{"compound": "Sc₄InN₃", "space_group": "P6₃/mmc, no. 194", "system": "neutral N vacancy defect (Vac_N) (site 2 of 2), 48-site supercell, all Δμ = 0 relative to the elemental phases", "method": "r2SCAN+SOC", "remark": "doubtful: it includes the strain energy of another functional's geometry", "defect formation enthalpy ΔHf [eV]": 4.90}
{"compound": "BaZrP₂", "space_group": "R-3m, no. 166", "system": "neutral Ba vacancy defect (Vac_Ba), 28-site supercell, all Δμ = 0 relative to the elemental phases", "method": "PBEsol", "defect formation enthalpy ΔHf [eV]": 3.85}
{"compound": "WCr₄", "space_group": "I4/m, no. 87", "system": "neutral H at an interstitial site (Hᵢ), 25-atom simulation cell, W-rich chemical potentials", "method": "r2SCAN-L", "remark": "doubtful: it includes the strain energy of another functional's geometry", "defect formation enthalpy ΔHf [eV]": 0.43}
{"compound": "TaIrAl", "space_group": "P-62m, no. 189", "system": "neutral Ir-on-Al antisite defect (Ir_Al), 27-site supercell, all Δμ = 0 relative to the elemental phases", "method": "HSE06", "remark": "doubtful: it includes the strain energy of another functional's geometry", "defect formation enthalpy ΔHf [eV]": -0.36}
{"compound": "Mg2PdGa8", "space_group": "P4/mmm", "system": "neutral Pd-on-Mg antisite, 33-atom cell, from the pure elements", "method": "r²SCAN", "defect formation enthalpy ΔHf [eV]": -0.42}
{"compound": "Na₁₆Ba₆N", "space_group": "Im-3m, no. 229", "system": "neutral Ba-on-Na antisite defect (Ba_Na) (8-fold site), 46-site supercell, all Δμ = 0 relative to the elemental phases", "method": "r2SCAN+SOC", "remark": "doubtful: it includes the strain energy of another functional's geometry", "defect formation enthalpy ΔHf [eV]": 0.33}
{"compound": "Be₁₇Ta₂", "space_group": "R-3m, no. 166", "system": "neutral B at an interstitial site (Bᵢ), 38-atom simulation cell, Be-rich chemical potentials", "method": "revTPSS", "remark": "doubtful: it includes the strain energy of another functional's geometry", "defect formation enthalpy ΔHf [eV]": 1.73}
{"compound": "Ga₂Al₂BAs₅", "space_group": "R3m, no. 160", "system": "neutral As interstitial (Asᵢ), 40-site supercell, all Δμ = 0 relative to the elemental phases", "method": "r2SCAN+D3(BJ)", "remark": "doubtful: it includes the strain energy of another functional's geometry", "defect formation enthalpy ΔHf [eV]": 1.16}
{"compound": "Mg₄Ag₃Ge", "space_group": "R-3m, no. 166", "system": "neutral Ge vacancy defect (Vac_Ge), 32-site supercell, all Δμ = 0 relative to the elemental phases", "method": "OFR2", "remark": "doubtful: it includes the strain energy of another functional's geometry", "defect formation enthalpy ΔHf [eV]": 0.62}
{"compound": "Mg₂SiO₄", "space_group": "I-42d, no. 122", "system": "neutral O vacancy defect (Vac_O), 56-site supercell, all Δμ = 0 relative to the elemental phases", "method": "MACE-MPA-0 (machine-learned potential)", "defect formation enthalpy ΔHf [eV]": 6.37}
{"compound": "Mg2AuGaSe4", "space_group": "I-42m", "system": "neutral Ga vacancy, 32-atom cell, from the pure elements", "method": "SevenNet-0 (machine-learned potential)", "defect formation enthalpy ΔHf [eV]": 1.49}
{"compound": "NaBaScSi₂O₇", "space_group": "P2₁/m, no. 11", "system": "neutral O vacancy defect (Vac_O) (site 2 of 5), 24-site supercell, all Δμ = 0 relative to the elemental phases", "method": "SOGGA11", "defect formation enthalpy ΔHf [eV]": 4.95}
{"compound": "Ba3Ti2SnO9", "space_group": "Cmm2", "system": "neutral Sn-on-Ti antisite, 30-atom cell, from the pure elements", "method": "HSE06", "defect formation enthalpy ΔHf [eV]": 5.03}
{"compound": "HfTi₃C₂N₂", "space_group": "P4/mmm, no. 123", "system": "neutral N vacancy defect (Vac_N) (next to 6 Ti), 32-site supercell, all Δμ = 0 relative to the elemental phases", "method": "PET-MAD-S 1.6 (machine-learned potential)", "defect formation enthalpy ΔHf [eV]": 2.90}
{"compound": "MgYHgTl", "space_group": "F-43m, no. 216", "system": "neutral Tl-on-Y antisite defect (Tl_Y), 32-site supercell, all Δμ = 0 relative to the elemental phases", "method": "HSE06", "remark": "doubtful: it includes the strain energy of another functional's geometry", "defect formation enthalpy ΔHf [eV]": 1.87}
{"compound": "YRhAu2", "space_group": "I-4m2", "system": "neutral Y-on-Au antisite (site 2 of 2), 32-atom cell, from the pure elements", "method": "PBEsol", "defect formation enthalpy ΔHf [eV]": 0.32}
{"compound": "Mg2Pd9Au", "space_group": "P4/mmm", "system": "neutral Mg-on-Pd antisite (site 1 of 4), 24-atom cell, from the pure elements", "method": "MS0", "remark": "doubtful: it includes the strain energy of another functional's geometry", "defect formation enthalpy ΔHf [eV]": -1.81}
{"compound": "Ba8Au2AgP", "space_group": "P2/m", "system": "neutral N interstitial, 24-atom cell, from the pure elements", "method": "r²SCAN", "remark": "doubtful: it includes the strain energy of another functional's geometry", "defect formation enthalpy ΔHf [eV]": -0.96}
{"compound": "Ca₂Cu₃NiAs₄", "space_group": "P-4m2, no. 115", "system": "neutral Cu-on-Ca antisite defect (Cu_Ca), 30-site supercell, all Δμ = 0 relative to the elemental phases", "method": "LDA", "remark": "doubtful: it includes the strain energy of another functional's geometry", "defect formation enthalpy ΔHf [eV]": 3.91}
{"compound": "Ba₃MgLa₃Se₈", "space_group": "R-3m, no. 166", "system": "neutral Ba vacancy defect (Vac_Ba), 30-site supercell, all Δμ = 0 relative to the elemental phases", "method": "PET-OMAD-S (machine-learned potential)", "defect formation enthalpy ΔHf [eV]": 3.00}
{"compound": "PtCuAl₄", "space_group": "C2/m, no. 12", "system": "neutral Pt-on-Al antisite defect (Pt_Al) (next to 1 Cu and 3 Pt), 36-site supercell, all Δμ = 0 relative to the elemental phases", "method": "PBEsol", "remark": "doubtful", "defect formation enthalpy ΔHf [eV]": 0.80}
{"compound": "Ni₂TlSe₂", "space_group": "I4/mmm, no. 139", "system": "neutral Se-on-Tl antisite defect (Se_Tl), 25-site supercell, all Δμ = 0 relative to the elemental phases", "method": "LDA", "remark": "doubtful: it includes the strain energy of another functional's geometry", "defect formation enthalpy ΔHf [eV]": 1.18}
{"compound": "Li3AlGa2O6", "space_group": "C2/m", "system": "neutral Li vacancy (site 2 of 2), 36-atom cell, from the pure elements", "method": "PBEsol", "defect formation enthalpy ΔHf [eV]": 4.94}
{"compound": "CsSbCl₆", "space_group": "R-3, no. 148", "system": "neutral Cl vacancy defect (Vac_Cl), 32-site supercell, all Δμ = 0 relative to the elemental phases", "method": "PET-OMat-S (machine-learned potential)", "defect formation enthalpy ΔHf [eV]": 1.26}
{"compound": "La₂ScPt₃Si₄", "space_group": "P-4m2, no. 115", "system": "neutral Pt-on-Si antisite defect (Pt_Si) (site 2 of 3), 30-site supercell, all Δμ = 0 relative to the elemental phases", "method": "MACE-MPA-0 (machine-learned potential)", "defect formation enthalpy ΔHf [eV]": 0.94}
{"compound": "Sn₂GeSi₉", "space_group": "Pmm2, no. 25", "system": "neutral Si-on-Ge antisite defect (Si_Ge), 48-site supercell, all Δμ = 0 relative to the elemental phases", "method": "LDA", "remark": "doubtful: it includes the strain energy of another functional's geometry", "defect formation enthalpy ΔHf [eV]": 0.01}
{"compound": "CaZrTi2O7", "space_group": "C2", "system": "neutral O vacancy (site 4 of 4), 33-atom cell, from the pure elements", "method": "LDA", "remark": "doubtful: it includes the strain energy of another functional's geometry", "defect formation enthalpy ΔHf [eV]": 6.41}
{"compound": "HfSn₃S₄Se₄", "space_group": "P3m1, no. 156", "system": "neutral Sn vacancy defect (Vac_Sn) (site 1 of 3), 36-site supercell, all Δμ = 0 relative to the elemental phases", "method": "OFR2", "remark": "doubtful: it includes the strain energy of another functional's geometry", "defect formation enthalpy ΔHf [eV]": 2.12}
{"compound": "Cr₂NiB₂", "space_group": "P4/mbm, no. 127", "system": "neutral Cr-on-Ni antisite defect (Cr_Ni), 40-site supercell, all Δμ = 0 relative to the elemental phases", "method": "AM05", "remark": "doubtful: it includes the strain energy of another functional's geometry", "defect formation enthalpy ΔHf [eV]": -0.26}
{"compound": "SrAuZn₃", "space_group": "I4mm, no. 107", "system": "neutral Au vacancy defect (Vac_Au), 25-site supercell, all Δμ = 0 relative to the elemental phases", "method": "PBEsol", "defect formation enthalpy ΔHf [eV]": 1.53}
{"compound": "Ti₅In₂Sb", "space_group": "I4/mmm, no. 139", "system": "neutral Sb-on-In antisite defect (Sb_In), 32-site supercell, all Δμ = 0 relative to the elemental phases", "method": "PET-OMat-S (machine-learned potential)", "defect formation enthalpy ΔHf [eV]": -0.07}
{"compound": "Au₇AgSn₂Sb₂", "space_group": "C2/m, no. 12", "system": "neutral Au vacancy defect (Vac_Au) (12-fold site), 24-site supercell, all Δμ = 0 relative to the elemental phases", "method": "r²SCAN", "remark": "doubtful: it includes the strain energy of another functional's geometry", "defect formation enthalpy ΔHf [eV]": 0.67}